Relaxed structures from a DFT study of Be on Al's site at the As core of the 90° Shockley partial in AlAs (F-43m)

They can include metastable forms and reference structures, such as a clean host or a free molecule. Learned potentials proposed many of the starting structures, and made any amorphous part.

The defect in the dipole's cell (Al287As288Be, charge -3), relaxed in r2SCAN:
576
Lattice="19.6482 -19.728 0.0167 22.0094 19.728 -0.0284 0 0 16.0645" pbc="T T T"
Al 22.72 -16.023 0.013
As 22.627 -13.559 0.011
Al 17.994 -12.739 0.009
As 10.988 -10.271 0.015
As 17.977 -10.272 0.01
As 24.897 -10.245 0.008
Al 20.3 -9.449 0.012
Al 27.209 -9.44 0.003
As 20.347 -6.986 0.016
As 27.234 -6.991 0.016
Al 15.719 -6.15 0.007
Al 22.671 -6.152 0.018
Al 29.548 -6.193 0.032
Al 8.609 -6.127 0.017
As 8.516 -3.669 0.019
As 15.856 -3.692 0.006
As 22.809 -3.691 0.022
As 29.615 -3.74 0.03
Al 3.806 -2.862 0.007
Al 18.221 -2.87 0.019
Al 25.143 -2.855 0.024
As 18.593 -0.428 0.016
Al 1.083 0.414 0.013
Al 7.927 0.405 0.043
Al 20.923 0.418 0.021
As 21.2 2.874 0.014
As 14.4 3.015 -0.008
Al 30.676 3.605 0.013
Al 23.537 3.705 0.019
Al 16.686 3.756 0.011
As 30.652 6.106 0.009
As 16.753 6.197 0.013
As 23.639 6.169 0.011
Al 12.155 6.992 -0.012
Al 19.049 7.005 0.008
Al 25.975 6.978 0.015
Al 32.985 6.957 -0.013
As 12.148 9.429 0.002
As 26 9.448 0.003
As 19.063 9.457 0.006
Al 14.462 10.199 0.013
Al 21.364 10.287 -0.002
Al 28.33 10.273 0.007
As 14.443 12.627 0.031
As 21.318 12.745 -0.013
As 28.298 12.743 -0.009
Al 23.625 13.57 -0.015
As 3.428 -0.415 0.072
Al 31.938 -2.975 0.151
Al 13.972 0.616 0.263
As 32.477 -0.561 0.408
Al 11.647 0.608 1.368
As 34.743 -0.619 1.629
As 12.258 -3.578 1.863
As 10.964 2.935 1.927
As 16.957 -16.854 2.004
Al 19.265 -16.024 2.016
As 19.165 -13.562 2.016
As 26.061 -13.519 1.997
Al 14.464 -12.776 2.014
Al 21.475 -12.735 2.018
As 14.474 -10.285 2.013
As 21.454 -10.274 2.018
As 28.332 -10.267 2.008
Al 16.809 -9.453 2.02
Al 30.643 -9.496 2.023
Al 9.828 -9.411 2.03
Al 23.762 -9.435 2.021
As 30.631 -7.067 2.037
As 16.861 -6.98 2.027
As 23.804 -6.98 2.024
As 9.841 -6.911 2.021
Al 19.202 -6.159 2.026
Al 26.118 -6.153 2.025
Al 12.191 -6.065 1.955
As 5.027 -3.67 2.023
As 19.347 -3.696 2.035
As 26.235 -3.698 2.031
Al 35.126 -3.033 1.962
Al 21.697 -2.856 2.032
Al 28.56 -2.888 2.05
Al 14.703 -2.818 1.994
As 22.063 -0.408 2.024
As 28.876 -0.44 2.025
Al 17.547 0.406 2.047
Al 24.445 0.415 2.008
Al 39.268 0.412 1.971
As 4.221 2.873 2
As 17.768 2.868 2.018
As 24.708 2.873 2.015
Al 34.164 3.556 1.986
Al 20.074 3.704 2.024
Al 27.089 3.654 2.026
Al 6.483 3.761 1.967
Al 13.231 3.798 1.979
As 27.148 6.136 2.016
As 34.144 6.072 1.987
As 13.292 6.233 2.013
As 20.179 6.165 2.016
Al 29.499 6.938 2.034
Al 8.709 7.023 1.966
Al 15.603 6.989 2.021
Al 22.492 6.997 2.017
As 15.609 9.429 2.031
As 29.516 9.437 2.013
As 22.521 9.462 2.008
Al 17.901 10.264 2.012
Al 24.84 10.288 2.008
As 17.856 12.716 2.003
As 24.807 12.755 1.997
Al 20.143 13.558 1.994
Al 27.129 13.592 2.001
As 20.022 16.013 1.975
Al 22.306 16.853 1.976
As 21.963 19.306 1.979
Al 32.943 -6.336 2.064
As 32.908 -3.94 2.138
Al 7.352 -2.791 2.06
As 15.27 -0.422 2.073
Al 4.635 0.425 2.055
As 31.749 2.795 2.079
As 7.018 -0.341 2.182
Al 31.192 0.363 2.24
As 11.792 -0.389 3.683
Al 35.53 0.318 3.845
Al 11.199 -2.761 3.932
As 38.044 -0.417 3.913
As 20.435 -16.851 4.019
Al 22.734 -16.019 4.027
As 15.657 -13.597 4.017
As 22.63 -13.56 4.024
Al 17.981 -12.758 4.021
Al 24.928 -12.724 4.02
As 10.99 -10.287 4.03
As 17.975 -10.288 4.023
As 24.898 -10.269 4.025
Al 20.299 -9.456 4.025
Al 13.311 -9.412 4.013
Al 27.202 -9.448 4.02
As 20.353 -6.994 4.028
As 27.219 -7.005 4.033
As 13.337 -6.916 3.995
Al 22.675 -6.15 4.031
Al 29.527 -6.208 4.044
Al 15.697 -6.127 4.031
Al 8.682 -6.012 4.032
As 36.254 -3.752 4.02
As 15.804 -3.659 4.044
As 22.821 -3.694 4.034
As 8.711 -3.492 4.038
Al 3.783 -2.872 4.02
Al 18.191 -2.855 4.035
As 3.432 -0.419 4.014
As 25.519 -0.411 4.043
Al 1.103 0.419 3.992
Al 14.089 0.391 4.046
Al 20.927 0.417 4.044
As 35.397 2.8 3.98
As 14.322 2.864 3.972
As 21.214 2.874 4.025
As 7.56 3.017 4
Al 16.622 3.685 4.016
Al 23.553 3.702 4.024
Al 37.735 3.651 3.975
Al 9.861 3.791 3.955
As 16.721 6.144 4.026
As 9.854 6.236 3.966
As 23.653 6.171 4.019
Al 32.987 6.937 4.008
Al 12.152 7.026 4.014
Al 19.025 6.975 4.021
Al 25.989 6.991 4.018
As 19.05 9.432 4.015
As 12.146 9.46 4.022
As 26.023 9.47 4.011
Al 14.461 10.223 4.044
Al 21.352 10.272 4.014
Al 28.358 10.309 4.014
As 21.308 12.732 4.001
As 28.359 12.802 4.003
Al 16.702 13.527 4.015
Al 23.613 13.56 4
As 23.489 16.018 3.985
Al 18.848 16.876 3.968
As 29.568 -3.778 4.07
Al 25.155 -2.853 4.051
Al 31.852 -2.949 4.12
As 32.302 -0.61 4.084
As 18.579 -0.413 4.092
Al 27.91 0.357 4.15
As 28.224 2.83 4.061
Al 30.629 3.585 4.117
As 30.651 6.088 4.065
As 14.436 12.651 4.07
Al 8.042 0.617 4.274
Al 10.363 0.606 5.386
Al 39.26 0.402 5.912
As 10.976 2.94 5.941
As 16.937 -16.862 6.013
Al 19.254 -16.034 6.023
As 19.159 -13.569 6.03
As 26.061 -13.517 6.042
Al 14.486 -12.754 6.024
Al 21.472 -12.741 6.032
As 14.482 -10.272 6.016
As 21.449 -10.278 6.034
As 28.34 -10.263 6.025
Al 16.816 -9.452 6.028
Al 30.647 -9.473 6.044
Al 9.828 -9.415 6.036
Al 23.758 -9.436 6.03
As 16.867 -6.986 6.025
As 23.8 -6.981 6.039
As 9.839 -6.916 6.036
Al 19.204 -6.164 6.032
Al 26.115 -6.152 6.042
Al 12.187 -6.067 6.023
As 5.004 -3.702 6.018
As 19.344 -3.707 6.031
As 12.247 -3.576 6.026
Al 21.688 -2.866 6.035
Al 35.119 -2.904 6.034
Al 7.316 -2.809 6.028
As 34.855 -0.458 6.031
As 22.039 -0.419 6.041
Al 24.372 0.422 6.031
As 4.213 2.878 6.023
As 17.745 2.862 6.028
As 24.686 2.88 6.039
Al 34.223 3.62 6.029
Al 13.264 3.73 5.988
Al 20.065 3.69 6.027
Al 27.053 3.691 6.046
Al 6.483 3.762 6.032
As 34.176 6.113 6.017
As 13.288 6.182 6.007
As 20.173 6.155 6.027
As 27.133 6.164 6.036
Al 8.714 7.021 5.985
Al 15.592 6.975 6.033
Al 22.49 6.985 6.024
As 15.606 9.42 6.048
As 22.517 9.45 6.019
As 29.511 9.451 6.029
Al 17.903 10.249 6.022
Al 24.837 10.274 6.017
As 17.865 12.696 6.01
As 24.797 12.738 6.006
Al 20.145 13.562 6.005
Al 27.118 13.568 6.005
As 20.023 16.021 5.978
Al 22.309 16.86 5.989
As 21.987 19.318 5.969
As 30.641 -7.04 6.055
Al 32.94 -6.255 6.093
As 32.9 -3.831 6.147
As 26.24 -3.706 6.059
Al 14.663 -2.797 6.07
Al 28.544 -2.806 6.068
As 29.135 -0.453 6.094
As 6.744 -0.408 6.103
Al 4.468 0.415 6.059
Al 17.379 0.414 6.084
As 31.893 2.752 6.137
Al 29.483 6.961 6.053
As 14.99 -0.35 6.194
Al 32.417 0.299 6.288
As 10.219 -0.404 7.685
Al 10.835 -2.786 7.938
Al 27.821 0.366 7.934
Al 35.997 0.403 7.937
As 20.424 -16.854 8.034
Al 22.721 -16.023 8.042
As 15.673 -13.56 8.037
As 22.627 -13.56 8.041
Al 17.996 -12.738 8.04
Al 24.916 -12.694 8.036
As 10.983 -10.283 8.048
As 17.975 -10.272 8.041
As 24.896 -10.246 8.04
Al 13.316 -9.442 8.029
Al 20.299 -9.45 8.042
Al 27.207 -9.442 8.034
As 13.363 -6.962 8.009
As 20.342 -6.989 8.046
As 27.23 -6.995 8.048
Al 15.714 -6.154 8.036
Al 22.664 -6.155 8.046
Al 8.609 -6.128 8.046
As 36.278 -3.798 8.01
As 8.515 -3.669 8.048
As 15.85 -3.696 8.035
Al 3.807 -2.862 8.036
Al 18.214 -2.874 8.043
Al 25.116 -2.855 8.041
As 18.581 -0.431 8.038
As 38.298 -0.436 7.995
Al 1.09 0.415 8.036
Al 20.905 0.418 8.032
As 35.467 2.835 8.036
As 7.624 2.882 8.012
As 21.198 2.872 8.041
As 14.402 3.014 8.022
Al 23.536 3.704 8.043
Al 37.779 3.701 8.009
Al 9.879 3.773 7.956
Al 16.688 3.754 8.039
As 9.851 6.216 7.987
As 16.754 6.195 8.041
As 23.638 6.168 8.039
Al 32.975 6.942 8.024
Al 12.158 6.994 8.015
Al 19.051 7.003 8.036
Al 25.972 6.982 8.044
As 12.151 9.432 8.023
As 19.065 9.455 8.033
As 25.999 9.451 8.032
Al 21.365 10.285 8.026
Al 28.33 10.269 8.038
As 21.319 12.743 8.013
As 28.298 12.74 8.021
Al 16.716 13.493 8.021
Al 23.625 13.569 8.014
As 23.508 16.028 7.998
Al 18.878 16.829 8.004
Al 29.539 -6.197 8.064
As 29.593 -3.752 8.075
As 22.79 -3.698 8.052
As 3.433 -0.415 8.1
As 25.447 -0.41 8.05
Al 7.926 0.405 8.07
As 28.198 2.833 8.05
Al 30.607 3.567 8.107
As 30.642 6.077 8.058
Al 14.454 10.231 8.054
As 14.426 12.671 8.087
Al 31.907 -3.02 8.229
Al 13.975 0.614 8.291
As 32.402 -0.612 8.7
Al 11.648 0.607 9.398
As 34.719 -0.611 9.757
As 12.257 -3.579 9.894
As 16.973 -16.844 10.037
Al 19.279 -16.017 10.045
As 19.169 -13.557 10.047
As 26.062 -13.522 10.027
Al 14.462 -12.774 10.047
Al 21.479 -12.735 10.048
As 14.47 -10.285 10.045
As 21.45 -10.275 10.049
As 28.336 -10.272 10.037
Al 30.653 -9.512 10.048
Al 12.19 -6.066 9.986
Al 35.135 -3.03 10.023
Al 14.702 -2.82 10.025
As 28.797 -0.457 10.018
Al 24.322 0.434 10.04
Al 39.338 0.43 10.01
As 4.221 2.872 10.029
As 10.965 2.934 9.957
As 17.768 2.864 10.047
Al 34.174 3.563 10.041
Al 6.484 3.758 9.997
Al 13.232 3.796 10.009
As 34.137 6.074 10.029
As 13.293 6.232 10.041
As 20.179 6.161 10.046
Al 8.711 7.019 9.995
Al 15.604 6.986 10.048
Al 22.491 6.996 10.046
As 29.514 9.434 10.047
As 22.521 9.461 10.037
Al 17.907 10.255 10.044
Al 24.839 10.289 10.038
As 17.867 12.704 10.038
As 24.808 12.755 10.026
Al 20.154 13.548 10.027
Al 27.13 13.593 10.03
As 20.042 16.003 10.01
Al 22.323 16.848 10.01
As 22.008 19.304 10.021
Al 16.806 -9.454 10.051
Al 9.825 -9.411 10.061
Al 23.758 -9.441 10.051
As 30.644 -7.086 10.055
As 16.854 -6.982 10.058
As 23.792 -6.987 10.054
As 9.839 -6.911 10.052
Al 32.935 -6.292 10.141
Al 19.193 -6.163 10.056
Al 26.104 -6.169 10.053
As 5.029 -3.669 10.052
As 19.327 -3.701 10.066
As 26.197 -3.714 10.054
Al 21.67 -2.861 10.058
Al 28.511 -2.911 10.072
Al 7.354 -2.791 10.09
As 15.268 -0.424 10.104
As 21.979 -0.409 10.065
Al 4.64 0.425 10.084
Al 17.546 0.403 10.077
As 24.682 2.883 10.057
Al 20.073 3.7 10.053
Al 27.062 3.676 10.063
As 27.135 6.153 10.055
Al 29.492 6.935 10.075
As 15.612 9.427 10.055
As 7.022 -0.341 10.211
As 31.751 2.755 10.167
As 32.885 -3.868 10.27
Al 31.066 0.361 10.517
As 11.793 -0.388 11.715
As 38.111 -0.422 11.938
Al 35.701 0.392 11.888
As 15.67 -13.572 12.05
Al 27.191 -9.481 12.05
Al 13.31 -9.41 12.046
As 13.335 -6.915 12.028
Al 11.2 -2.761 11.964
Al 1.131 0.423 12.033
Al 27.724 0.402 12.003
As 35.444 2.847 12.021
As 14.321 2.863 12.005
As 7.559 3.015 12.033
Al 16.623 3.68 12.047
Al 37.773 3.688 12.008
Al 9.86 3.787 11.987
As 9.854 6.232 11.998
Al 32.981 6.946 12.047
Al 12.153 7.019 12.046
As 19.054 9.424 12.047
As 26.02 9.478 12.046
Al 21.356 10.267 12.046
Al 28.355 10.316 12.045
As 21.316 12.726 12.034
As 28.359 12.807 12.034
Al 16.716 13.513 12.05
Al 23.62 13.557 12.033
As 23.501 16.015 12.02
Al 18.87 16.855 12.001
As 20.44 -16.85 12.052
Al 22.738 -16.022 12.059
As 22.627 -13.565 12.056
Al 17.993 -12.746 12.053
Al 24.925 -12.736 12.052
As 10.987 -10.281 12.063
As 17.977 -10.28 12.055
As 24.886 -10.285 12.056
Al 20.299 -9.455 12.057
As 20.344 -6.994 12.059
As 27.191 -7.045 12.06
Al 29.51 -6.315 12.064
Al 22.663 -6.157 12.06
Al 15.695 -6.127 12.065
Al 8.682 -6.01 12.063
As 29.5 -3.903 12.058
As 36.276 -3.763 12.055
As 15.8 -3.659 12.078
As 22.789 -3.7 12.063
As 8.712 -3.491 12.07
Al 3.792 -2.873 12.053
Al 18.185 -2.857 12.073
Al 25.113 -2.87 12.061
As 3.451 -0.42 12.051
As 18.559 -0.413 12.136
As 25.4 -0.416 12.057
Al 14.091 0.39 12.08
Al 20.897 0.422 12.098
As 28.221 2.838 12.086
As 21.202 2.876 12.065
Al 23.536 3.713 12.062
As 16.723 6.137 12.052
As 30.647 6.083 12.104
As 23.646 6.18 12.056
Al 19.027 6.968 12.053
Al 25.981 7.001 12.057
As 12.148 9.451 12.055
Al 14.466 10.205 12.07
As 14.452 12.632 12.099
Al 30.666 3.577 12.212
Al 31.711 -2.993 12.278
Al 8.041 0.616 12.307
As 31.281 -0.579 12.874
Al 10.363 0.604 13.419
As 28.945 -0.6 13.868
As 34.697 -0.454 13.88
As 16.951 -16.854 14.045
As 14.486 -10.262 14.05
Al 35.103 -2.889 14.029
Al 39.289 0.414 13.956
As 10.975 2.938 13.974
Al 13.263 3.728 14.022
As 34.184 6.131 14.045
As 13.286 6.18 14.042
Al 8.712 7.013 14.019
As 17.876 12.687 14.042
As 24.799 12.739 14.043
Al 20.155 13.556 14.037
Al 27.119 13.569 14.039
As 20.038 16.016 14.012
Al 22.321 16.858 14.022
As 22.004 19.316 13.999
Al 19.265 -16.03 14.058
As 19.161 -13.566 14.064
As 26.059 -13.521 14.076
Al 14.492 -12.742 14.059
Al 21.473 -12.743 14.066
As 21.444 -10.282 14.067
As 28.336 -10.273 14.059
Al 30.647 -9.494 14.082
Al 9.828 -9.407 14.069
Al 16.819 -9.447 14.062
Al 23.751 -9.45 14.062
As 30.641 -7.064 14.092
As 16.868 -6.981 14.06
As 23.781 -6.997 14.07
As 9.839 -6.91 14.069
Al 32.947 -6.301 14.116
Al 19.205 -6.162 14.068
Al 26.095 -6.196 14.072
Al 12.188 -6.064 14.057
As 5.006 -3.701 14.055
As 19.344 -3.704 14.069
As 26.172 -3.747 14.075
As 12.248 -3.574 14.06
Al 28.49 -3.01 14.059
Al 21.687 -2.864 14.077
Al 7.319 -2.809 14.063
Al 14.664 -2.796 14.106
As 6.748 -0.409 14.14
As 22.035 -0.417 14.087
Al 4.473 0.415 14.1
Al 17.375 0.415 14.131
Al 24.362 0.436 14.082
As 4.212 2.877 14.059
As 17.741 2.863 14.066
As 24.679 2.889 14.072
Al 34.215 3.641 14.061
Al 20.06 3.692 14.068
Al 27.046 3.691 14.069
Al 6.483 3.758 14.067
As 20.171 6.156 14.065
As 27.133 6.165 14.067
Al 15.595 6.961 14.062
Al 22.486 6.988 14.064
Al 29.482 6.977 14.081
As 15.613 9.401 14.071
As 22.517 9.452 14.056
As 29.508 9.464 14.058
Al 17.907 10.24 14.054
Al 24.836 10.276 14.055
As 32.916 -3.882 14.174
As 14.987 -0.349 14.232
As 31.951 2.672 14.171
Be 32.62 0.395 14.397
As 10.219 -0.404 15.719
Al 35.914 0.377 15.816
As 13.368 -6.956 16.043
As 36.272 -3.789 16.008
Al 10.835 -2.785 15.973
As 25.573 -0.412 16.025
As 38.243 -0.433 15.981
Al 27.976 0.407 16.01
As 35.465 2.824 16.04
As 7.624 2.881 16.048
As 28.255 2.858 16.048
Al 37.772 3.692 16.038
Al 9.878 3.771 15.99
As 9.849 6.214 16.023
Al 16.715 13.498 16.038
As 23.507 16.029 16.036
Al 18.87 16.836 16.018
As 20.423 -16.854 16.072
As 15.673 -13.564 16.069
Al 24.916 -12.694 16.07
Al 13.321 -9.435 16.063
